DFT results

FeCo2AuN (P4/mmm) was studied in DFT-r2SCAN, where its magnetic moment at the Fe site equals 2.71 Bohr magnetons, its magnetic moment at the Co site equals 1.54 Bohr magnetons, its magnetic moment at the Au site equals 0.08 Bohr magnetons and its magnetic moment at the N site equals 0.07 Bohr magnetons. Within r²SCAN+U, tetragonal Na2SrNpF8 (sodium strontium neptunium fluoride) (I-4m2) is found to have a magnetic moment at the Np site of 2.65 Bohr magnetons. cubic Ba2CmIrO6 (Fm-3m) was studied in DFT-r2SCAN, where its site-projected magnetic moment of curium equals 6.14 Bohr magnetons, its magnetic moment at the Ir site equals -0.78 Bohr magnetons and its magnetic moment at the O site equals -0.10 Bohr magnetons. Within DFT-r2SCAN, Zr2WMn3 (R-3m) is found to have a magnetic moment at the Zr site of -0.59 Bohr magnetons, a magnetic moment at the W site of -0.57 Bohr magnetons and a magnetic moment at the Mn site of 2.28 Bohr magnetons. Pd6PtZn (P4/mmm) was studied in DFT-r2SCAN, where its magnetic moment at the Pt site equals 0.25 Bohr magnetons. Within DFT-r2SCAN, tetragonal ordered Sr0.5Ca0.5Y (P4mm) is found to have a magnetic moment at the Ca site of -0.10 Bohr magnetons. Within r²SCAN+U, CsBaCrO4 (P21/m) is found to have a magnetic moment at the Cr site of 0.76 Bohr magnetons. Within DFT-r2SCAN, monoclinic intermetallic Co2Ni2Ir (C2/m) is found to have a magnetic moment at the Co site of 2.06 Bohr magnetons, a magnetic moment at the Ni site of 0.82 Bohr magnetons and a magnetic moment at the Ir site of 0.82 Bohr magnetons. Within DFT-r2SCAN, V12Ni (R-3m) is found to have a magnetic moment at the Ni site of 0.28 Bohr magnetons. orthorhombic intermetallic VCoNi14 (Amm2) was studied in DFT-r2SCAN, where its magnetic moment at the V site equals -0.98 Bohr magnetons and its magnetic moment at the Co site equals 1.74 Bohr magnetons. Within DFT-r2SCAN, orthorhombic Sr2CaAlSi2 (strontium calcium aluminum silicide) (Ibam) is found to have a magnetic moment at the Sr site of 0.05 Bohr magnetons, a magnetic moment at the Ca site of 0.05 Bohr magnetons and a magnetic moment at the Al site of 0.03 Bohr magnetons. Within r²SCAN+U, KIn2PuBr6 (R3) is found to have a magnetic moment at the Pu site of 4.81 Bohr magnetons. monoclinic C16H14CuN8 (P21/c) was studied in r²SCAN+rVV10, where its magnetic moment at the Cu site equals 0.63 Bohr magnetons. orthorhombic KHg2CoO4 (potassium mercury cobalt oxide) (I222) was studied in r²SCAN+U, where its magnetic moment at the Co site equals 2.83 Bohr magnetons and its magnetic moment at the O site equals 0.19 Bohr magnetons. Within r²SCAN+U, monoclinic RbCa2PuCl8 (rubidium calcium plutonium chloride) (P2/m) is found to have a magnetic moment at the Pu site of 4.72 Bohr magnetons. tetragonal Tl2BaPaF8 (thallium barium protactinium fluoride) (I-4m2) was studied in DFT-r2SCAN, where its magnetic moment at the Pa site equals 0.83 Bohr magnetons. Within DFT-r2SCAN, Sr2MnPt3Ge4 (P-4m2) is found to have a magnetic moment at the Mn site of 3.80 Bohr magnetons. Pb2UCl8 (C2/m) was studied in r²SCAN+rVV10, where its magnetic moment at the U site equals 1.86 Bohr magnetons. Within r²SCAN+U+rVV10, NaTlMnCl5 (C2/c) is found to have a magnetic moment at the Mn site of 3.72 Bohr magnetons. orthorhombic intermetallic Ni2Pd3Cu3 (Immm) was studied in DFT-r2SCAN, where its magnetic moment at the Ni site equals 0.84 Bohr magnetons. Within r²SCAN+rVV10, Na2PaBr6 (P-31c) is found to have a magnetic moment at the Pa site of 0.97 Bohr magnetons. AgCuCr4Se8 (F-43m) was studied in DFT-r2SCAN, where its magnetic moment at the Ag site equals -0.08 Bohr magnetons, its magnetic moment at the Cu site equals -0.16 Bohr magnetons and its magnetic moment at the Cr site equals 2.88 Bohr magnetons. rhombohedral CsBe2PuF8 (cesium beryllium plutonium fluoride) (R32) was studied in DFT-r2SCAN, where its magnetic moment at the Pu site equals 4.40 Bohr magnetons. Within r²SCAN+rVV10, triclinic C18H18CuN8O16 (P-1) is found to have a magnetic moment at the Cu site of 0.68 Bohr magnetons. Within DFT-r2SCAN, rhombohedral intermetallic Ca3Ni7Pt2 (R-3m) is found to have a magnetic moment at the Pt site of 0.16 Bohr magnetons. Mo2FeCo3 (P63/mmc) was studied in DFT-r2SCAN, where its magnetic moment at the Mo site equals 0.12 Bohr magnetons, its magnetic moment at the Fe site equals 2.73 Bohr magnetons and its magnetic moment at the Co site equals 1.76 Bohr magnetons. CsRbNpF6 (P-31c) was studied in r²SCAN+U, where its magnetic moment at the Np site equals 2.58 Bohr magnetons. Within DFT-r2SCAN, trigonal ordered Hf0.25Zr0.75Zn2 (P3m1) is found to have a magnetic moment at the Hf site of 0.59 Bohr magnetons. cubic Mo3Fe3C (molybdenum iron carbide) (Fd-3m) was studied in DFT-r2SCAN, where its magnetic moment at the Mo site equals -0.04 Bohr magnetons. tetragonal SrMnIrSi2 (strontium manganese iridium silicide) (I-4m2) was studied in DFT-r2SCAN, where its magnetic moment at the Sr site equals -0.03 Bohr magnetons, its magnetic moment at the Mn site equals 3.03 Bohr magnetons, its magnetic moment at the Ir site equals -0.09 Bohr magnetons and its magnetic moment at the Si site equals -0.09 Bohr magnetons. Within DFT-r2SCAN, tetragonal MnCo2PtN (manganese cobalt platinum nitride) (P4/mmm) is found to have a magnetic moment at the Mn site of 3.21 Bohr magnetons, a magnetic moment at the Co site of 1.68 Bohr magnetons, a magnetic moment at the Pt site of 0.35 Bohr magnetons and a magnetic moment at the N site of 0.05 Bohr magnetons. orthorhombic KGdCoO3 (potassium gadolinium cobalt oxide) (Cmcm) was studied in r²SCAN+U, where its magnetic moment at the Gd site equals 6.84 Bohr magnetons and its magnetic moment at the Co site equals -2.38 Bohr magnetons.